Within r2SCAN, a-Hf0.91La0.09O0.78N0.78 (remark: a learned potential made the glass) is found to have a static relative permittivity of 26.6.
a-In2O3–HfO2–Ga2O3–ZnO (25.9 mol% In2O3, 35 mol% HfO2, 14 mol% Ga2O3, 25.2 mol% ZnO) was studied in r²SCAN with HSE06's shift (remark: a learned potential made the glass), where its n at 633 nm equals 2.025.
a-In13Ge22Te42Se23 (at.%) was studied in r²SCAN with HSE06's shift (remark: a learned potential made the glass), where its n at 1550 nm equals 3.823.
Within r²SCAN with HSE06's shift, a-Nb2O5–TiO2 (66.7 mol% Nb2O5, 33.3 mol% TiO2) (remark: a learned potential made the glass) is found to have a calculated Tauc gap energy E_T of 4.11 eV.
Within r²SCAN with HSE06's shift, a-Ta2O5–Al2O3 (84 mol% Ta2O5, 16 mol% Al2O3) (remark: a learned potential made the glass) is found to have a calculated Tauc gap energy E_T of 4.75 eV and a n at 633 nm of 2.022.
Within r²SCAN with HSE06's shift, a-HfO2–Lu2O3–Al2O3–SiO2 (46.4 mol% HfO2, 19.2 mol% Lu2O3, 13.2 mol% Al2O3, 21.2 mol% SiO2) (remark: a learned potential made the glass) is found to have a calculated Tauc gap energy E_T of 5.76 eV and a n at 633 nm of 1.890.
Within r2SCAN, amorphous As22Se78 (remark: a learned potential made the glass) is found to have a static relative permittivity of 9.58.
amorphous ZrO2-doped HfO2 (5 mol% ZrO2) was studied in r²SCAN+rVV10 (remark: a learned potential made the glass), where its volumetric mass density equals 9.328 g/cm³, its E equals 145 GPa, its mean cation coordination number equals 6.51, its mean nearest-neighbour bond distance equals 2.107 Å and its formation energy per atom equals -3.73 eV/atom.
Within r²SCAN+rVV10, a-SiO2–TiO2–Al2O3–B2O3 (58.6 mol% SiO2, 26.4 mol% TiO2, 12.1 mol% Al2O3, 2.9 mol% B2O3) (remark: a learned potential made the glass) is found to have a volumetric mass density of 2.566 g/cm³, an E of 71.6 GPa, a mean cation coordination number of 4.17, a mean nearest-neighbour bond distance of 1.705 Å and a formation energy per atom of -3.04 eV/atom.
Within r2SCAN, a-N54Si46 (2.994 g/cc) (remark: a learned potential made the glass) is found to have a static relative permittivity of 9.71.
Within r2SCAN, a-Sn14Se86 (at.%) (remark: a learned potential made the glass) is found to have a static relative permittivity of 10.5.
a-Ge31Sb29Te15S25 (at.%) was studied in r²SCAN+rVV10 (remark: a learned potential made the glass), where its volumetric mass density equals 4.992 g/cm³, its E equals 31.3 GPa, its average atomic coordination equals 2.97, its mean nearest-neighbour bond distance equals 2.598 Å and its formation energy per atom equals -0.0300 eV/atom.
Within r²SCAN with HSE06's shift, a-SnO2-Ga2O3-In2O3 (molar ratio 83.7:10.5:5.8) (remark: a learned potential made the glass) is found to have a n at 633 nm of 2.062.
amorphous Sn63Zn18In14Ga5 oxide was studied in r²SCAN+rVV10 (remark: a learned potential made the glass), where its volumetric mass density equals 6.445 g/cm³, its E equals 115 GPa, its mean cation coordination number equals 5.52, its mean nearest-neighbour bond distance equals 2.063 Å and its formation energy per atom equals -1.74 eV/atom.
a-Si0.4Zr0.32Y0.28O0.76N0.73 was studied in r²SCAN+rVV10 (remark: a learned potential made the glass), where its volumetric mass density equals 4.490 g/cm³, its E equals 130 GPa, its mean cation coordination number equals 5.24, its mean nearest-neighbour bond distance equals 2.087 Å and its formation energy per atom equals -2.48 eV/atom.
amorphous Si oxynitride with 51% N was studied in r2SCAN (remark: a learned potential made the glass), where its static relative permittivity equals 6.29.
Within r2SCAN, a-SiO2–MgO–Al2O3 (44.2 mol% SiO2, 39.5 mol% MgO, 16.3 mol% Al2O3) (remark: a learned potential made the glass) is found to have a static relative permittivity of 7.24.
Within r2SCAN, a-Ga2O3–SnO2–In2O3–WO3 (32.6 mol% Ga2O3, 39.4 mol% SnO2, 18.9 mol% In2O3, 9.1 mol% WO3) (remark: a learned potential made the glass) is found to have a static relative permittivity of 13.6.
Within r2SCAN, amorphous Hf67Si23Al10 oxynitride with 30% N (remark: a learned potential made the glass) is found to have a static relative permittivity of 17.3.
Within r²SCAN+rVV10, a-HfO2–GeO2–Nb2O5–SiO2 (58.7 mol% HfO2, 22.8 mol% GeO2, 8.7 mol% Nb2O5, 9.8 mol% SiO2) (remark: a learned potential made the glass) is found to have a volumetric mass density of 6.585 g/cm³, an E of 96.4 GPa, a mean cation coordination number of 5.48, a mean nearest-neighbour bond distance of 1.995 Å and a formation energy per atom of -3.06 eV/atom.
Within r2SCAN, a-Al2O3–HfO2–Ta2O5 (35.7 mol% Al2O3, 45 mol% HfO2, 19.4 mol% Ta2O5) (remark: a learned potential made the glass) is found to have a static relative permittivity of 13.8.
Within r²SCAN with HSE06's shift, a-As23Sb19S58 (at.%) (remark: a learned potential made the glass) is found to have a n at 1550 nm of 2.637.
Within a learned potential, a-SiO2–La2O3–Al2O3 (66.7 mol% SiO2, 24.7 mol% La2O3, 8.7 mol% Al2O3) is found to have a volumetric mass density of 4.022 g/cm³, an atomic number density of 68.70 atoms/nm³ and a mean cation coordination number of 5.217.
amorphous Al53B28Na14Sr5 oxide was studied in r²SCAN with HSE06's shift (remark: a learned potential made the glass), where its calculated Tauc gap energy E_T equals 5.81 eV and its n at 633 nm equals 1.562.
a-Ge15Te50Se35 (at.%) was studied in r²SCAN+rVV10 (remark: a learned potential made the glass), where its volumetric mass density equals 5.007 g/cm³, its E equals 16.3 GPa, its average atomic coordination equals 2.38, its mean nearest-neighbour bond distance equals 2.574 Å and its formation energy per atom equals -0.0243 eV/atom.
Within r²SCAN+rVV10, a-SiO2–Al2O3–B2O3 (83 mol% SiO2, 10.5 mol% Al2O3, 6.4 mol% B2O3) (remark: a learned potential made the glass) is found to have a volumetric mass density of 2.362 g/cm³, an E of 75.5 GPa, a mean cation coordination number of 3.93, a mean nearest-neighbour bond distance of 1.622 Å and a formation energy per atom of -2.94 eV/atom.
a-In6As10Te76Se8 (at.%) was studied in r²SCAN with HSE06's shift (remark: a learned potential made the glass), where its n at 1550 nm equals 4.546.
amorphous Sn66Al34 oxide was studied in r²SCAN with HSE06's shift (remark: a learned potential made the glass), where its n at 633 nm equals 1.953.
Within r2SCAN, a-SnO2–GeO2–In2O3–Ga2O3 (52.6 mol% SnO2, 30.4 mol% GeO2, 10.5 mol% In2O3, 6.4 mol% Ga2O3) (remark: a learned potential made the glass) is found to have a static relative permittivity of 14.0.
Within r²SCAN with HSE06's shift, a-In2O3-Ga2O3-ZnO (molar ratio 34.4:21.9:43.8) (remark: a learned potential made the glass) is found to have a n at 633 nm of 2.056.
Within r²SCAN+rVV10, a-Zr0.92La0.08O0.94N0.68 (remark: a learned potential made the glass) is found to have a volumetric mass density of 5.575 g/cm³, an E of 140 GPa, a mean cation coordination number of 6.03, a mean nearest-neighbour bond distance of 2.186 Å and a formation energy per atom of -2.78 eV/atom.
Within r²SCAN with HSE06's shift, a-Ta2O5–TiO2–ZrO2 (29 mol% Ta2O5, 37.4 mol% TiO2, 33.5 mol% ZrO2) (remark: a learned potential made the glass) is found to have a calculated Tauc gap energy E_T of 4.43 eV and a n at 633 nm of 2.208.